Calculated properties

Task: estimate the DFT (r2SCAN) result for ordered Ba0.5Sr1.5SnS4 in C2.
Answer: electron effective mass m* 0.48 mₑ

Task: estimate the r2SCAN+D3(BJ)-ATM result for Rb3K3OSe2 in Fmm2.
Answer: electron effective mass m* 0.34 mₑ

Q: What does hybrid DFT (HSE06) give for ordered Mo0.75W0.25S3 in P1 (remark: doubtful: it relaxed to a cell whose proportions differ from the given one's by over 8%)?
A: The electron effective mass m* is 0.95 mₑ.

Q: What does TASK give for Ba2MgSe2Cl2 in I4/mmm?
A: The electron effective mass m* is 0.75 mₑ.

Q: What does r2SCAN+D4 give for BiSb3Te4Br4 in Cm?
A: The electron effective mass m* is 0.50 mₑ.

Q: What does rev-vdW-DF2 give for PbMg4Te2Se3 in Cm?
A: The electron effective mass m* is 0.74 mₑ.

Task: estimate the DFT (LDA) result for MgIn2S4 in I-4.
Answer: electron effective mass m* 0.20 mₑ

Q: What does r2SCAN+D3(BJ)-ATM give for Cs2CdTe2 in Ibam?
A: The electron effective mass m* is 0.26 mₑ.